Q: What does spin-polarised G₀W₀@HSE06 (with PBE+U's spin-orbit coupling added) give for CdCrF4 in I4/mcm (start: HSE06)?
A: The fundamental gap from one-shot GW on top of HSE06 including spin–orbit effects is 4.46 eV, the energy separation between spin-up and spin-down conduction band minima from one-shot GW on HSE06 with spin-orbit interaction is 0.09 eV and the offset of the lowest unoccupied d level above the conduction band edge from HSE06-based G₀W₀ including spin-orbit coupling is 2.50 eV.

Task: estimate the spin-polarised G₀W₀@HSE06 (with PBE+U's spin-orbit coupling added) result for ilmenite-type NiMnO3 in R-3 (start: HSE06).
Answer: fundamental gap from one-shot GW on top of HSE06 including spin–orbit effects 3.49 eV, energy separation between spin-up and spin-down conduction band minima from one-shot GW on HSE06 with spin-orbit interaction 0.14 eV and offset of the lowest unoccupied d level above the conduction band edge from HSE06-based G₀W₀ including spin-orbit coupling 0.00 eV

Q: What does spin-polarised G₀W₀@HSE06 (with PBE+U's spin-orbit coupling added) give for rutile nickel fluoride in P42/mnm (start: HSE06)?
A: The fundamental gap from one-shot GW on top of HSE06 including spin–orbit effects is 8.06 eV, the energy separation between spin-up and spin-down conduction band minima from one-shot GW on HSE06 with spin-orbit interaction is 0.00 eV and the offset of the lowest unoccupied d level above the conduction band edge from HSE06-based G₀W₀ including spin-orbit coupling is 0.58 eV.

Task: estimate the spin-polarised G₀W₀@HSE06 (with PBE+U's spin-orbit coupling added) result for chromium(II) oxide (CrO) in C2/m (start: HSE06).
Answer: fundamental gap from one-shot GW on top of HSE06 including spin–orbit effects 3.60 eV, energy separation between spin-up and spin-down conduction band minima from one-shot GW on HSE06 with spin-orbit interaction 0.00 eV and offset of the lowest unoccupied d level above the conduction band edge from HSE06-based G₀W₀ including spin-orbit coupling 0.19 eV

Task: estimate the spin-polarised G₀W₀@HSE06 (with PBE+U's spin-orbit coupling added) result for CrSnF4 in I4/mcm (start: HSE06).
Answer: fundamental gap from one-shot GW on top of HSE06 including spin–orbit effects 4.47 eV, energy separation between spin-up and spin-down conduction band minima from one-shot GW on HSE06 with spin-orbit interaction 0.30 eV and offset of the lowest unoccupied d level above the conduction band edge from HSE06-based G₀W₀ including spin-orbit coupling 1.45 eV

Q: What does spin-polarised G₀W₀@HSE06 (with PBE+U's spin-orbit coupling added) give for Cd3Mn2O5 in C2/m (start: HSE06)?
A: The fundamental gap from one-shot GW on top of HSE06 including spin–orbit effects is 1.45 eV, the energy separation between spin-up and spin-down conduction band minima from one-shot GW on HSE06 with spin-orbit interaction is 0.00 eV and the offset of the lowest unoccupied d level above the conduction band edge from HSE06-based G₀W₀ including spin-orbit coupling is 4.65 eV.

Task: estimate the spin-polarised G₀W₀@HSE06 (with PBE+U's spin-orbit coupling added) result for MnO in P63/mmc (start: HSE06).
Answer: fundamental gap from one-shot GW on top of HSE06 including spin–orbit effects 2.83 eV, energy separation between spin-up and spin-down conduction band minima from one-shot GW on HSE06 with spin-orbit interaction 0.00 eV and offset of the lowest unoccupied d level above the conduction band edge from HSE06-based G₀W₀ including spin-orbit coupling 2.91 eV

Task: estimate the spin-polarised G₀W₀@HSE06 (with PBE+U's spin-orbit coupling added) result for delafossite silver chromite (start: HSE06).
Answer: fundamental gap from one-shot GW on top of HSE06 including spin–orbit effects 3.42 eV, energy separation between spin-up and spin-down conduction band minima from one-shot GW on HSE06 with spin-orbit interaction 0.00 eV and offset of the lowest unoccupied d level above the conduction band edge from HSE06-based G₀W₀ including spin-orbit coupling 0.24 eV

Task: estimate the spin-polarised G₀W₀@HSE06 (with PBE+U's spin-orbit coupling added) result for CoFe3Al2O8 in Imm2 (start: HSE06).
Answer: fundamental gap from one-shot GW on top of HSE06 including spin–orbit effects 1.96 eV, energy separation between spin-up and spin-down conduction band minima from one-shot GW on HSE06 with spin-orbit interaction 1.73 eV and offset of the lowest unoccupied d level above the conduction band edge from HSE06-based G₀W₀ including spin-orbit coupling 0.00 eV

Q: What does spin-polarised G₀W₀@HSE06 (with PBE+U's spin-orbit coupling added) give for ZnNi2O3 in P-3m1 (start: HSE06)?
A: The fundamental gap from one-shot GW on top of HSE06 including spin–orbit effects is 4.29 eV, the energy separation between spin-up and spin-down conduction band minima from one-shot GW on HSE06 with spin-orbit interaction is 0.00 eV and the offset of the lowest unoccupied d level above the conduction band edge from HSE06-based G₀W₀ including spin-orbit coupling is 1.26 eV.

Q: What does spin-polarised G₀W₀@HSE06 (with PBE+U's spin-orbit coupling added) give for Ag3Co2F7 in P1 (start: HSE06)?
A: The fundamental gap from one-shot GW on top of HSE06 including spin–orbit effects is 3.88 eV, the energy separation between spin-up and spin-down conduction band minima from one-shot GW on HSE06 with spin-orbit interaction is 0.00 eV and the offset of the lowest unoccupied d level above the conduction band edge from HSE06-based G₀W₀ including spin-orbit coupling is 2.97 eV.

Q: What does spin-polarised G₀W₀@HSE06 (with PBE+U's spin-orbit coupling added) give for chromium antimonate (CrSbO4) in I41md (start: HSE06)?
A: The fundamental gap from one-shot GW on top of HSE06 including spin–orbit effects is 3.33 eV, the energy separation between spin-up and spin-down conduction band minima from one-shot GW on HSE06 with spin-orbit interaction is 0.00 eV and the offset of the lowest unoccupied d level above the conduction band edge from HSE06-based G₀W₀ including spin-orbit coupling is 1.39 eV.

Task: estimate the spin-polarised G₀W₀@HSE06 (with PBE+U's spin-orbit coupling added) result for AgNiF3 in R-3c (start: HSE06).
Answer: fundamental gap from one-shot GW on top of HSE06 including spin–orbit effects 5.72 eV, energy separation between spin-up and spin-down conduction band minima from one-shot GW on HSE06 with spin-orbit interaction 0.00 eV and offset of the lowest unoccupied d level above the conduction band edge from HSE06-based G₀W₀ including spin-orbit coupling 2.84 eV

Task: estimate the spin-polarised G₀W₀@HSE06 (with PBE+U's spin-orbit coupling added) result for RbCrO2 in R-3m (start: HSE06).
Answer: fundamental gap from one-shot GW on top of HSE06 including spin–orbit effects 4.36 eV, energy separation between spin-up and spin-down conduction band minima from one-shot GW on HSE06 with spin-orbit interaction 0.69 eV and offset of the lowest unoccupied d level above the conduction band edge from HSE06-based G₀W₀ including spin-orbit coupling 0.00 eV

Q: What does spin-polarised G₀W₀@HSE06 (with PBE+U's spin-orbit coupling added) give for VSbO4 in Cmmm (start: HSE06)?
A: The fundamental gap from one-shot GW on top of HSE06 including spin–orbit effects is 3.09 eV, the energy separation between spin-up and spin-down conduction band minima from one-shot GW on HSE06 with spin-orbit interaction is 0.00 eV and the offset of the lowest unoccupied d level above the conduction band edge from HSE06-based G₀W₀ including spin-orbit coupling is 0.61 eV.

Q: What does spin-polarised G₀W₀@HSE06 (with PBE+U's spin-orbit coupling added) give for CdMn2O3 in Imm2 (start: HSE06)?
A: The fundamental gap from one-shot GW on top of HSE06 including spin–orbit effects is 1.56 eV, the energy separation between spin-up and spin-down conduction band minima from one-shot GW on HSE06 with spin-orbit interaction is 0.00 eV and the offset of the lowest unoccupied d level above the conduction band edge from HSE06-based G₀W₀ including spin-orbit coupling is 4.51 eV.